Within optB88-vdW//rev-vdW-DF2, alpha-Zr5Si4 (remark: not checked against measurements) is found to have a temperature-dependent free energy of formation evaluated at 200 °C in the harmonic approximation of -0.831 eV atom⁻¹, a temperature-dependent free energy of formation evaluated at 300 °C in the harmonic approximation of -0.826 eV atom⁻¹ and a temperature-dependent free energy of formation evaluated at 400 °C in the harmonic approximation of -0.822 eV atom⁻¹. Within r2SCAN on r2SCAN+rVV10 geometries, a surface Ir atom (bonded to 9 Ir, and to N and Ta of the adsorbate; 0.2 Å above the adsorbate-free surface's top heavy atom) beside intact adsorbed Ta(NMe2)5 on pristine iridium (111) substrate (coverage 0.98 per nm²) (remark: partly dissociated, with a bond stretched by over 18%) is found to have a ground-state QTAIM charge of Ir of -0.01 e and a QTAIM charge of Ir in the presence of the core hole, including the hole's charge of -0.15 e. A surface Ru atom (bonded to 9 Ru, and to W of the adsorbate; level with the adsorbate-free surface's top heavy atom; one of 2 alike) beside the adsorbed product of the step WCl4* → WCl3* + Cl* (earlier: WCl5 dissociates at its bond to Cl) on pristine ruthenium (0001) substrate (coverage 0.99 per nm²) was studied in r2SCAN ΔSCF on r2SCAN+rVV10 geometries (remark: its lab check passed, but had no case like this; the product may have lower forms), where its ruthenium 3d5/2 electron binding energy below the Fermi level after calibration against a single experimental peak equals 279.74 eV, its Ru 3d5/2 BE shift from the substrate signal equals -0.26 eV, its initial-state contribution to the substrate-referenced ruthenium 3d5/2 binding-energy shift equals -0.30 eV and its final-state component of the Ru 3d5/2 CLS (referenced to the substrate line) equals 0.04 eV. the fcc Cu(111) / Si-terminated fluorite CoSi2(111) junction (listed from the bottom up, matched at 9:4 surface cells, strained by up to 0.5%, close-packed rows parallel) was studied in r2SCAN meta-GGA (remark: an idealized interface), where its interlayer distance, lower Cu to upper CoSi2 equals 1.94 angstrom, its shortest cross-interface Cu-Si distance, bottom Cu to top CoSi2 equals 2.24 angstrom and its shortest cross-interface Cu-Co distance, bottom Cu to top CoSi2 equals 2.57 angstrom. Within r2SCAN-D4//ωB97X-D3(BJ), gaseous Hf(OiPr)4 (name: tetraisopropoxohafnium) (remark: not checked against measurements) is found to have a VIE of 8.21 eV and an adiabatic ionisation energy of 8.30 eV. Within transition-state theory on ωB97M-V//PBE0-D3(BJ), the gas-phase reaction AlMeCl2 + NH3 → AlCl2(NH2) + CH4 (remark: not checked against measurements; the barrier from the reactants' complex may be much higher) is found to have a log10 of the pseudo-first-order rate coefficient (s⁻¹) at 200 °C under 100 Pa of the co-reactant of 0.2, a log10 of the pseudo-first-order rate coefficient (s⁻¹) at 300 °C under 100 Pa of the co-reactant of 0.6 and a log10 of the pseudo-first-order rate coefficient (s⁻¹) at 400 °C under 100 Pa of the co-reactant of 0.9. Within ωB97M-V//ωB97X-D3(BJ), gaseous MoCl4 (name: molybdenum tetrachloride) (remark: the singlet is spin-contaminated, so the true gap is probably about twice this) is found to have a singlet–triplet electronic energy gap (ES − ET) of 0.32 eV. Within transition-state theory on r2SCAN+rVV10 (no better than guessing on published processes), the initial uptake of bis(ethylcyclopentadienyl)ruthenium after the inhibitor (dimethylamino)dimethyl(3,3,3-trifluoropropyl)silane (100 Pa; a full layer wherever it stays) on bare Cu(111) versus methylated amorphous SiO2 (a model of SiOCH), with 2.8 Si-CH3 and 1.4 OH per nm² (precursor at 10 Pa) (remark: this method missed its lab check on sticking probabilities; first steps on ideal surfaces, not a film's selectivity; one patch of a glass that a learned potential made; the slab may have a lower form; this approach missed its lab check on selectivity; uptake on Cu(111) may be too high; uptake on SiOCH may be too high) is found to have a decadic logarithm of the uptake rate ratio r(Cu(111))/r(SiOCH) at 250 °C of 20.8 and a decadic logarithm of the uptake rate ratio r(Cu(111))/r(SiOCH) at 350 °C of 17.1. A Ga atom (with a share of the trapped electrons; neighbours O at 1.86, 1.90 and 1.91 Å; nearest metal In at 2.60 Å; 3.02 Å from the defect) at an O vacancy holding one H (charge -1; as H on metal; the missing O was bonded to 1 In, 1 Ga and 1 Zn; nearest metals Ga at 1.7 Å, In at 2.1 Å, Zn at 2.5 Å, Ga at 2.9 Å and Ga at 3.1 Å) in amorphous InGaZnO_x (In/Ga/Zn molar ratio 1/2/1) was studied in HSE06 ΔSCF on r2SCAN geometries (remark: not checked against measurements; a learned potential made the glass; it may ionize in a larger cell; metals trap two of the electrons, and in HSE06 such forms are almost never as stable as charge +1; without the cell's charged background, about 0.2 eV higher per unit of positive charge), where its core-electron binding energy shift ΔCEBE of Ga 2p from the Ga mean in the defect-free film equals -1.12 eV. Within r2SCAN+rVV10, a stack of α-In2Se3 (fourfold side down), α-In2Se3 (fourfold side up) and α-In2Se3 (fourfold side down) (bottom to top) in AbBcA BcAaB AbBcA stacking (sites lettered from the bottom, anions in capitals) (remark: not checked against measurements) is found to have a wavefunction weight on layer 2 from the bottom at the conduction band edge Ec of 45 % and a wavefunction weight on layer 3 from the bottom at the conduction band edge Ec of 40 %. Within transition-state theory on rev-vdW-DF2//r2SCAN+rVV10, the reaction N-H* + Hf(MeCp)2Me(OMe) → N-Hf(MeCp)2Me* + MeOH (Hf(MeCp)2Me(OMe) = methoxo(methyl)bis(methylcyclopentadienyl)hafnium) on amorphous Si3N4 with 4.3 NH2 and 4.3 NH per nm² (1.16 nm² cell, gas at 10 Pa) (remark: this method missed its lab check on sticking probabilities; its edge-sharing tetrahedra may be unusually reactive; one patch of a glass that a learned potential made; the slab has a lower form) is found to have an Arrhenius activation energy for reaction from the adsorbed state (250 °C) of 0.93 eV, a log10 of the first-order rate constant for reaction of the adsorbed species, in s⁻¹, at 250 °C of 1.8, a log10 of the back-reaction rate constant in s⁻¹ at 250 °C of 10.6 and a log10 of the reactive uptake coefficient at 250 °C of -10.1. Within ωB97X-D3(BJ), gaseous MoO2F⁺ (singlet, cation of: fluorodioxomolybdenum) is found to have a ZPE correction of 0.246 eV.